Compound  System  Theory  Remark  Result
O vacancy near the interface of amorphous Al$_{2}$O$_{3}$ on the (001) surface of bixbyite In$_{2}$O$_{3}$  4.0 Å into the amorphous Al2O3 from interface 1, at a site bonded to 3 Al, Fermi level at the VBM of bixbyite In2O3, against O2 molecules  HISS  one site in one model; not checked against measurements  formation energy (charge +1) 2.39 eV; formation energy (charge 0) 6.13 eV
polar tetragonal (P4mm) BaTiO$_{3}$(001) slab between the (001) faces of two short-circuited platinum electrodes  17 cation planes, TiO$_{2}$-terminated, fcc Pt strained to the film, abrupt single-domain model, Sn in place of all the outermost cations at the top interface, polarized toward the top interface  r2SCAN+rVV10  not checked against measurements  out-of-plane electric field in the film (negative if it opposes the polarization) 3.4 MV/cm
splitting of surface-bound MoO$_{2}$Br$_{2}$ into adsorbed MoOBr$_{2}$ and one oxygen adatom on the silicon-terminated (112) face of tetragonal MoSi$_{2}$ precovered with 8.1 chlorine atoms per square nanometer  in-plane cell area 1.24 nm²  harmonic transition-state theory on RPBE//rev-vdW-DF2  the layer has a lower arrangement that the search missed; the surface itself rearranges; the layer rearranges into a higher form than its reference, and a lower one may exist; may include a further rebuilding of the surface; any barrier to entering the layer is left out; may be too fast, as any rise to the separated fragments isn't counted  log10 of the reaction probability per collision from the gas (300 °C, if the layer doesn't block it) -26.4
DEZ/GaSb(110) (clean surface)  molecular adsorbate, areal density 0.63 nm⁻²  rev-vdW-DF2//r2SCAN+rVV10  the same calculation in r2SCAN+rVV10 missed its lab check; at best metastable, as a reacted form is lower in r2SCAN+rVV10  adsorption energy (negative if bound) -0.63 eV
SiO$_{2}$ on Si$_{0.75}$Ge$_{0.25}$(001) coherently strained to Si  Si dangling bond (backed by two Si and one Ge, a centre of the Pb family) near the interface, 0.9 Å into the Si0.75Ge0.25 from interface 1, total charge 0, reaction: Si-H + NH3 → Si-NH2 + H2  HISS  one path at one site in one model; not checked against measurements  energy of the initial state relative to the neutral passivated site alone and NH3 in the gas 0.12 eV; energy of the transition state relative to the neutral passivated site alone and NH3 in the gas 1.66 eV; energy of the final state relative to the neutral passivated site alone and NH3 in the gas 0.26 eV
anatase (titanium(IV) oxide)  $\mathrm{Cu_{Ti}}$ center, μ$_{tot}$(q = +2) = 5 μB, μ$_{tot}$(q = +1) = 4 μB  HISS  the same atoms are lower as another defect; a lower electronic state was found; such values missed their lab check  emission width at 0 K (electron capture at charge +2) 0.49 eV
InGaZnO$_{4}$ quenched into the amorphous state at 270 K ps⁻¹  H atom (neighbours In at 1.88 Å (which has 5 O), Ga at 2.08 Å (3 O), In at 2.32 Å (3 O); nearest O at 2.72 and 2.74 Å) at an O vacancy holding one H (charge 0; as H on metal; the missing O was bonded to 2 In and 1 Ga; nearest metals In at 2.0 Å, In at 2.1 Å, Ga at 2.2 Å, Ga at 3.4 Å and In at 3.5 Å)  LAK on r2SCAN geometries  a learned potential made the glass; the structure isn't a minimum in HSE06; this form is never the stable one in HSE06  net s spin on the atom (in its PAW sphere) 0.041 electrons
vapor-phase SiHCl insertion into a bond of TaF$_{5}$ producing Ta(SiHClF)F$_{4}$  -  CCSD(T)//ωB97X-D3(BJ)  the same calculation in ωB97M-V missed its lab check on transition metals' reaction enthalpies  reaction enthalpy at 298 K -138.8 kJ/mol
alpha-quartz germanium(IV) oxide  diffusion of interstitial Br, path: the lowest for long-range travel along one line, charge -1  HSE06  a rival form or path lies close; not checked against measurements  migration volume (positive if pressure raises the barrier) 9.3 Å³; slope of the migration barrier with tensile biaxial strain in the (001) plane -41 meV/%; slope of the migration barrier with tensile strain under uniaxial stress along [100] (minimum over orientations) -37 meV/%; slope of the migration barrier with tensile strain under uniaxial stress along [100] (maximum over orientations) -1 meV/%
reaction 7 Al(C2H5)3(g) + [NiCl2]2(g) → Ni2Al3(s) + 4 Al(C2H5)2Cl(g) + 13 C2H4(g) + 13/2 H2(g)  -  r2SCAN+rVV10//rev-vdW-DF2  this method missed its lab check, putting depositions too far uphill  electronic reaction energy 3.71 eV; reaction free energy with each gas at 1 bar (200 °C) -7.16 eV; reaction free energy with each gas at 1 bar (300 °C) -9.05 eV; reaction free energy with each gas at 1 bar (400 °C) -10.93 eV
post-reaction complex of the gas-phase protolysis RhCl₂I + HI → RhClI₂ + HCl  S = 1  r2SCAN-D4//ωB97X-D3(BJ)  not checked against measurements  enthalpy at 298 K relative to the separated reactants -73.2 kJ/mol
Si-O hydrolysis of SiF$_{3}$-OHf(OH)$_{3}$(aq) by H2O (Hf silicate cluster)  extra explicit H2O: 3, medium: pure water, mechanism: associative  LC-ωPBE-D3(BJ)/SMD//B3LYP-D4  this method missed its lab check; in ωB97M-V/SMD it lies below a neighboring minimum, so is no barrier from that side; includes the metal's uptake of water; the metal may hold too few waters; forms with a further bridge, which can be much lower, were left out  Gibbs energy of the fourth transition state relative to the separated reactants (H transfer, 25 °C) -35.0 kJ/mol
gas-phase formation of MoO(SiCl$_{3}$)F$_{3}$ and SiCl$_{3}$F from MoOF$_{4}$ and Si$_{2}$Cl$_{6}$ by silylation  -  CCSD(T)//ωB97X-D3(BJ)  not checked against measurements  reaction enthalpy at 298 K -55.1 kJ/mol
amorphous HfO$_{2}$ with 6.7 F atoms/nm²  Hf atom (bonded to 3 N and 5 C, and to F of the surface) of intact adsorbed HfCp(NMe2)3, surface concentration Γ = 0.84 nm⁻²  HSE06 ΔSCF on r2SCAN+rVV10 geometries  not checked against measurements; one small patch, and a learned potential made the glass; the surface is metastable, as it has a lower form; less sure for a transition metal in a compound  core-level Hf 4f7/2 binding-energy shift (relative to Hf bonded to 3 N and 5 C in gaseous HfCp(NMe2)3) 1.68 eV
(101) surface of α-cristobalite SiO$_{2}$ with 4.9 Q³ silanols/nm²  band of the bend of OH bonded to Si (the lower in wavenumber of 2 such; 2 modes per cell) at the reacting site before the step Ta-O-H* + HfCl4 → Ta-O-HfCl3* + HCl (earlier: TaCl5 binds at O-H and loses Cl as HCl, then H2O replaces the grafted group's Cl with OH, releasing HCl (four times)), in-plane cell area of 1.6 nm²  PBEsol  such values missed their lab check in r2SCAN+rVV10  harmonic wavenumber (intensity-weighted mean) 1011 cm-1
non-crystalline Ga-Zn oxide of metal composition Ga:Zn = 2:1  Ga atom (bonded to 4 O; 3.57 Å from the defect) at interstitial H (charge +1; as a hydroxyl; nearest metals Ga at 2.4 Å, Ga at 2.6 Å, Zn at 2.6 Å, Ga at 2.6 Å and Zn at 3.2 Å)  HSE06 on r2SCAN geometries  such values missed their lab check; a learned potential made the glass  quadrupole coupling C_Q of ⁷¹Ga -15.2 MHz